* GaTi4SiC2 (P-6m2), using the Ti4CdSiC2 cell parameters: HSE06 density of states N(E) averaged over approximately EF ± 0.2 eV 0.296 states/eV per atom
* neptunium mononitride (P6_3/mmc): r2SCAN+SOC density of states N(E) averaged over approximately EF ± 0.2 eV 0.887 states/eV per atom, maximum spin magnetic moment on a single atom 3.496 Bohr magnetons, maximum absolute local orbital moment 1.400 Bohr magnetons [experiment: NpN (Fm-3m): ordered moment = 1.4 μB (for Np)]
* ScCr2Ge2 (I4/mmm): r2SCAN+SOC density of states N(E) averaged over approximately EF ± 0.2 eV 0.410 states/eV per atom, maximum spin magnetic moment on a single atom 2.923 Bohr magnetons, maximum absolute local orbital moment 0.011 Bohr magnetons
* Mo2NbS3Se3 (Cm): rVV10 density of states N(E) averaged over approximately EF ± 0.2 eV 0.374 states/eV per atom
* Ta5W3 (P4/mmm): SCAN density of states N(E) averaged over approximately EF ± 0.2 eV 0.925 states/eV per atom
* Li3Ag2Cu intermetallic (Amm2): mBEEF density of states N(E) averaged over approximately EF ± 0.2 eV 0.298 states/eV per atom
* Ba2Cu4Sn3Bi intermetallic (P-4m2), +1% (100) biaxial strain: HSE06 (remark: doubtful) density of states N(E) averaged over approximately EF ± 0.2 eV 0.449 states/eV per atom
* Rh4NiCu5 intermetallic (P3m1), under biaxial strain of +1% in the (0001) plane, other dimensions fixed: HISS density of states N(E) averaged over approximately EF ± 0.2 eV 0.280 states/eV per atom, spin polarization around the Fermi energy -11.24 %, maximum spin magnetic moment on a single atom 1.437 Bohr magnetons
* Hf5Pb intermetallic (Cmmm), using the Nb5Pb cell parameters: r2SCAN+SOC density of states N(E) averaged over approximately EF ± 0.2 eV 1.170 states/eV per atom
* Ba2YZrO6 (C2/m), at 5 GPa: LDA (remark: doubtful: the average over energy may be far from the value at the Fermi level itself, and can even change the other way) density of states N(E) averaged over approximately EF ± 0.2 eV 1.037 states/eV per atom
* 3C-metallic silver, +0.75% (111) biaxial strain: LDA density of states N(E) averaged over approximately EF ± 0.2 eV 0.257 states/eV per atom, average electron speed at the Fermi level 14.42 10⁵ m/s
* ScLa4SbSe2 (P2/m): LDA density of states N(E) averaged over approximately EF ± 0.2 eV 1.100 states/eV per atom
* Pt4Ag3Sn intermetallic (I4/mmm): PBEsol (remark: doubtful: the k-mesh, or the interpolation on it, may be too coarse) density of states N(E) averaged over approximately EF ± 0.2 eV 0.344 states/eV per atom
* Ti2Pt3 (Cmcm), +1.6% uniaxial strain along [001]: PBEsol density of states N(E) averaged over approximately EF ± 0.2 eV 0.637 states/eV per atom, energy relative to the unstrained structure 2.863 meV atom⁻¹, uniaxial tensile stress (negative in compression) 4.014 GPa
* vanadium copper silicide V5CuSi2 (P-4m2): PBEsol density of states N(E) averaged over approximately EF ± 0.2 eV 0.808 states/eV per atom
* Ti2Mn2Co2AlGe (P-4m2): r2SCAN (remark: doubtful) density of states N(E) averaged over approximately EF ± 0.2 eV 0.907 states/eV per atom, spin polarization around the Fermi energy -48.01 %, elastic stiffness c11 164.7 GPa, elastic stiffness c12 91.41 GPa, elastic stiffness c13 112.7 GPa, elastic stiffness c33 146.2 GPa
* Ba5AuZn4 intermetallic (P4/mmm), [100] axis strained uniaxially by -0.75%: AM05 density of states N(E) averaged over approximately EF ± 0.2 eV 0.799 states/eV per atom
* MoPt4 (I4/mmm): r2SCAN density of states N(E) averaged over approximately EF ± 0.2 eV 0.931 states/eV per atom
* sodium tungsten fluoride Na2WF6 (Immm): r2SCAN density of states N(E) averaged over approximately EF ± 0.2 eV 0.994 states/eV per atom, polycrystalline shear modulus in the Voigt-Reuss-Hill approximation 36.51 GPa, E_VRH 92.74 GPa, Hill-averaged Poisson ratio 0.270, vL (polycrystal) 4.662 km/s, aggregate shear-wave velocity VS 2.616 km/s
* Pt2NbS4Se2 (C2/m), at 3 GPa: r2SCAN+D3(BJ) density of states N(E) averaged over approximately EF ± 0.2 eV 0.448 states/eV per atom
* Ru2FeAl intermetallic (Fm-3m), under biaxial strain of +1.6% in the (110) plane, other dimensions fixed: r2SCAN (remark: not the ground state) density of states N(E) averaged over approximately EF ± 0.2 eV 0.744 states/eV per atom, average electron speed at the Fermi level 3.433 10⁵ m/s, spin polarization around the Fermi energy 58.78 %, maximum spin magnetic moment on a single atom 3.096 Bohr magnetons, local orbital moment on the most magnetic species 0.065 Bohr magnetons, energy relative to the unstrained structure 11.30 meV atom⁻¹
* NiAlAsSe (R3m): LDA density of states N(E) averaged over approximately EF ± 0.2 eV 0.690 states/eV per atom, average electron speed at the Fermi level 4.175 10⁵ m/s
* bcc Sn (Im-3m), at 3 GPa: HSE06 density of states N(E) averaged over approximately EF ± 0.2 eV 0.488 states/eV per atom, average electron speed at the Fermi level 17.57 10⁵ m/s
* AuCu3-type Sn3Y: PBEsol (remark: doubtful) density of states N(E) averaged over approximately EF ± 0.2 eV 0.485 states/eV per atom